Simulation summary

| Formula | Functional | Remark | Result |
|---|---|---|---|
| R$\bar{3}$m Ba$_{3}$As$_{2}$O$_{8}$(0001)/F$\bar{4}$3m cadmium sulfide (110) stack | r2SCAN+rVV10 | - | W$_{sep}$ 0.363 J m-2; shortest nearest-neighbor distance across the interface 2.25 Å; interface dipole -1.63 eV |
| Fm$\bar{3}$m copper(100)/P4/nmm neodymium oxychloride (001) stack | r2SCAN+rVV10 | this method failed a lab check: work of separation | W$_{sep}$ 0.468 J m-2 |
| Fm$\bar{3}$m potassium iodide (100)/F$\bar{4}$3m beryllium selenide (110) stack | r2SCAN+rVV10 | - | W$_{sep}$ 0.204 J m-2; shortest nearest-neighbor distance across the interface 2.59 Å; interface dipole -0.958 eV |
| C2/m tantalum diantimonide (001)/Ia$\bar{3}$ indium oxide (110) stack | r2SCAN+rVV10 | this method failed a lab check: work of separation | W$_{sep}$ 2.70 J m-2 |
| P4$_{2}$/mnm ruthenium dioxide (101)/R$\bar{3}$c gallium fluoride (11$\bar{2}$0) stack | r2SCAN+rVV10 | this method failed a lab check: work of separation | W$_{sep}$ 2.00 J m-2 |
| Fm$\bar{3}$m palladium(111)/P6$_{3}$/mmc Ti$_{2}$AlC(0001) stack | r2SCAN+rVV10 | - | W$_{sep}$ 5.70 J m-2; shortest nearest-neighbor distance across the interface 2.38 Å; contact potential difference Φ(Pd) − Φ(Ti$_{2}$AlC) 0.564 eV |
| Fm$\bar{3}$m xenon(100)/P$\bar{4}$m2 InGaSb$_{2}$(100) [zincblende (110)] stack | r2SCAN+rVV10 | - | W$_{sep}$ 0.139 J m-2; shortest nearest-neighbor distance across the interface 4.12 Å; interface dipole -0.238 eV |
| P-3m1 La2O3(0001) on Pm-3m SrTiO3(100) | r2SCAN+rVV10 | - | W$_{sep}$ 1.25 J m-2; shortest nearest-neighbor distance across the interface 1.90 Å; interface dipole -0.345 eV |